DFT results

* AcSi3Ti (P6_3/mmc, #194): r2SCAN density 5.86 g/cm³, energy above competing phases 43 meV/atom, cohesive energy 5.08 eV/atom, states at Fermi level 0.30 per eV per atom
* CsHgSb (P4/nmm, #129): optB86b-vdW density 6.82 g/cm³, energy above competing phases 61 meV/atom, states at Fermi level 0.33 per eV per atom
* α-MnSe: r2SCAN density 5.58 g/cm³, energy above competing phases 40 meV/atom, cohesive energy 3.78 eV/atom; vs expt.: density = 5.55 g/cm³ (288 K), cohesive energy = 697.9 kJ/mol (α, 0 K, mass spectrometry)
* ordered SrMg0.5Zn1.5 (P-6m2, #187): r2SCAN density 4.05 g/cm³, energy above competing phases 56 meV/atom, cohesive energy 1.78 eV/atom, states at Fermi level 0.73 per eV per atom
* PdSSe (P2_13, #198): r2SCAN density 6.41 g/cm³, energy above competing phases 78 meV/atom, cohesive energy 3.45 eV/atom, states at Fermi level 0.63 per eV per atom
* As3KMg4 (P4/mmm, #123): r2SCAN density 2.94 g/cm³, cohesive energy 2.83 eV/atom
* Be4Cu3Pt (Im-3m, #229): r2SCAN density 8.63 g/cm³, energy above competing phases 53 meV/atom, cohesive energy 4.34 eV/atom, states at Fermi level 0.28 per eV per atom
* Ge2Ho2O7 pyrochlore: r2SCAN density 8.10 g/cm³, energy above competing phases -52 meV/atom
* Y3SnC (Pm-3m): r2SCAN density 5.66 g/cm³, energy above competing phases -33 meV/atom, cohesive energy 5.43 eV/atom, states at Fermi level 0.44 per eV per atom
* Li2ZrP2 (P-3m1): r2SCAN density 3.25 g/cm³, energy above competing phases -23 meV/atom, cohesive energy 4.21 eV/atom
* Cl3GeRb (R3c, #161): r2SCAN+rVV10 density 2.97 g/cm³, energy above competing phases 25 meV/atom, cohesive energy 3.31 eV/atom
* FeLi3Ni5O9 (C2/m, #12): r2SCAN+U density 5.42 g/cm³, energy above competing phases 20 meV/atom, states at Fermi level 0.07 per eV per atom